When gaseous Cr(C12H15N)(CO)3 (C12H15N has SMILES C=CCN1CC(C)c2ccccc21) (derived from the crystal (space group P21/c, 4 formula units per primitive cell)) is calculated with rev-vdW-DF2 (remark: a free molecule wasn't fully relaxed), the magnitude of the molecular dipole is 6.86 D and the average Cr–C bond length is 2.099 Å.
We ran HSE06 on r2SCAN+rVV10 geometries on In<sub>2</sub>Te<sub>3</sub> (monolayer, structure type α-In<sub>2</sub>Se<sub>3</sub>) (sixfold-coordinated metals with the central anion layer centred (AbCaB stacking), FE lattice constants) (remark: not checked against measurements) and found that its E − E<sub>polar</sub> is 316.47 meV per 5-atom cell.
When a T-phase (P4mm) BaTiO<sub>3</sub> (001) layer between two grounded Pt (001) contacts (film of 25 cation planes ending in BaO, fcc Pt taking the film's in-plane lattice, abrupt single-domain model, planes indexed from the interface with negative polarization bound charge) is calculated with r2SCAN+rVV10 (remark: not checked against measurements), the average Bader charge of the cations in cation plane 13 is 1.56 e, the average Bader charge of the cations in cation plane 14 is 2.28 e, the average Bader charge of the cations in cation plane 15 is 1.56 e, the average Bader charge of the cations in cation plane 16 is 2.28 e, the average Bader charge of the cations in cation plane 17 is 1.56 e and the average Bader charge of the cations in cation plane 18 is 2.28 e.
When O-site vacancy in amorphous quaternary In–Ga–Mg–O, In:Ga:Mg = 1:1:1 (average over 4 sites, each O site surrounded by 3 In + 1 Mg) is calculated with DFT-HSE06 (remark: a learned potential made the glass; not checked against measurements; the RPA puts such levels lower in energy; at some sites another trap is over 1 eV lower), the E<sub>c</sub> − ε(0/2+) is 0.34 eV, the energy of the conduction band minimum relative to the (+2/0) transition level, after any downhill hop at each charge is 0.36 eV and the +2/0 transition level below the conduction band, with both charges kept at one site is 0.42 eV.
We ran DFT-r2SCAN on Mo on a lattice site (Mo<sub>W</sub>) in W [Pm-3n] (lowest-energy inequivalent site) and found that its Mo Bader charge is 0.24 e, its μ(Mo) is 0 μ_B, its Ω<sub>rel</sub> is -0.2 Å^3 and its minimum Mo-W distance is 2.51 Å.
When interstitial He in Pt [Fm-3m] (most stable site, He next to 2 Pt) is calculated with DFT-r2SCAN (remark: run without spin, though r2SCAN would give the crystal moments; rough, from a coarse k-mesh), the Ω<sub>rel</sub> is 10.4 Å^3.
We ran HSE06 at r2SCAN's lattice on a N-on-Al antisite (N<sub>Al</sub>) in wurtzite AlN (charge +3, Cs symmetry, local vibrational mode: the highest of 2, mainly a stretch of N-N) and found that its harmonic vibrational frequency is 1226 cm-1.
We ran HSE06 ΔSCF on r2SCAN geometries on a Zn atom (with a share of the trapped electrons; neighbours O at 1.90, 1.97 and 2.03 Å; nearest metal Ga at 2.46 Å; 1.51 Å from the defect) at an O vacancy (charge 0; the missing O was bonded to 2 Ga and 1 Zn; nearest metals Zn at 1.5 Å, Ga at 1.6 Å, Ga at 1.8 Å, Ga at 3.1 Å and Ga at 3.3 Å) in gallium zinc oxide (amorphous, 2 Ga per 1 Zn) (remark: not checked against measurements; a learned potential made the glass) and found that its XPS chemical shift ΔE<sub>b</sub> of the Zn 2p level relative to its mean in the defect-free film is 0.00 eV.
We ran harmonic transition-state theory on rev-vdW-DF2 on the reaction Ni(CO)4* → Ni(CO)3* + CO* on Si-terminated NiSi2(111) precovered with 7.8 Cl per nm² (1.15 nm² cell) (remark: this method missed its lab check on clean surfaces' barriers; no saddle was found on the path; may be too fast, as any rise to the separated fragments isn't counted) and found that its base-10 logarithm of the forward reaction rate constant in s⁻¹ at 200 °C is 2.6, its base-10 logarithm of the forward reaction rate constant in s⁻¹ at 300 °C is 5.1, its base-10 logarithm of the forward reaction rate constant in s⁻¹ at 400 °C is 6.8 and its log10(reaction probability per collision from the gas) at 300 °C, site blocking by the layer ignored is -8.9.
We ran LAK on r2SCAN geometries on an O atom (bonded to 2 In and 2 Ga; to 1 In and 2 Ga without the defect; 3.24 Å from the defect) at an O vacancy (charge 0; the missing O was bonded to 2 In and 1 Ga; nearest metals Ga at 1.6 Å, In at 1.7 Å, In at 2.7 Å, In at 2.9 Å and Ga at 3.4 Å) in amorphous In-Ga oxide (In:Ga = 1:2) (remark: such values missed their lab check; a learned potential made the glass; the sign means little, as η is near 1) and found that its nuclear quadrupole coupling constant C_Q of ¹⁷O is -2.91 MHz.
When the N primary knock-on atom (PKA) in Si<sub>3</sub>N<sub>4</sub> (β-Si<sub>3</sub>N<sub>4</sub> lattice, site on a triad axis, 3-fold coordinated by Si, cell size 182 atoms, temperature 0 K, recoil misaligned from [10-10] by ca. 3° and aimed 6° off a bonded neighbour, Si atom at a lateral offset of 0.2 Å and a forward distance of 1.7 Å, one event with 46.9 eV transferred to the struck atom) is calculated with DFT-r2SCAN (remark: not checked against measurements), the stored energy E<sub>stored</sub> of the displacement damage after structural relaxation is 8.60 eV.
We ran HSE06 ΔSCF on r2SCAN geometries on a Be atom occupying a Si lattice site neighboring a P atom occupying a C lattice site (Be<sub>Si</sub>–P<sub>C</sub>) in 4H-SiC (4H polytype, charge +1, on the Si site with 4 C at 1.89 to 1.90 Å and the C site with 4 Si at 1.89 Å, atom: Si with 3 C at 1.85 to 1.88 Å and 1 P at 2.19 Å, 2.2 Å from the defect) (remark: such values missed their lab check; the ground state's spin is unsure; the frozen core may make Si's shifts 10 to 20% too large) and found that its Si 2p XPS chemical shift vs. the equivalent site in the defect-free crystal is 0.35 eV and its Si 2p core-level shift with respect to the site-averaged pristine bulk value is 0.37 eV.
We ran r2SCAN+rVV10//rev-vdW-DF2 on the reaction Ru(CH2CHCHCH2)(PhEt)(g) + 9 H2(g) → Ru(s) + 7/2 C2H4(g) + 5 CH4(g) (PhEt: ethylbenzene) (remark: this method missed its lab check, putting depositions too far uphill) and found that its E<sub>elec</sub>(products) − E<sub>elec</sub>(reactants) is -5.45 eV, its reaction Gibbs energy at 200 °C with all gaseous species at partial pressures of 1 bar is -4.27 eV, its reaction Gibbs energy at 300 °C with all gaseous species at partial pressures of 1 bar is -4.28 eV and its reaction Gibbs energy at 400 °C with all gaseous species at partial pressures of 1 bar is -4.25 eV.
When an O atom (in C3H9O4Si; bonded to H and O; donating an H bond to O) of the adsorbed product of the step O-SiHMe(OEt)* + O3 → O-SiMe(OEt)(OOOH)* (earlier: SiHMe(OEt)2 binds at O-H and loses OEt as EtOH) on SiO<sub>2</sub>(101) (α-cristobalite, single SiOH: 4.9 nm⁻²) (at a coverage of 0.61/nm²) is calculated with r2SCAN ΔSCF on r2SCAN+rVV10 geometries (remark: its lab check passed, but had no case like this; the product may have lower forms; less sure, as electrons probably drifted into a level that the hole pulls down), the binding energy E<sub>b</sub> of the oxygen 1s level with respect to the vacuum level of the surface without adsorbates (calibrated to one measured line) is 539.69 eV, the O 1s CLS relative to the substrate component is 1.71 eV and the final-state term of ΔE<sub>B</sub>(O 1s) relative to the substrate peak is 0.03 eV.
We ran HSE06 on r2SCAN geometries on an O atom (bonded to 1 In and 2 Ga; 3.32 Å from the defect) at interstitial H (charge +1; as a hydroxyl; nearest metals Zn at 2.4 Å, Ga at 2.5 Å, Ga at 2.5 Å, In at 2.7 Å and In at 2.8 Å) in amorphous In-Ga-Zn-O (In:Ga:Zn = 1:4:1) (remark: such values missed their lab check; a learned potential made the glass) and found that its nuclear quadrupole coupling constant C_Q of ¹⁷O is 5.54 MHz.
We ran r2SCAN on r2SCAN+rVV10 geometries on one Ne atom in amorphous Al3O3N (at one cell's lowest site, centred 2.2 Å from the nearest atom of the undisturbed glass, closest contact Ne to O 2.36 Å) (remark: not checked against measurements; a learned potential made the glass) and found that its dissolution energy (referenced to the free gas, negative if favorable) is 0.70 eV.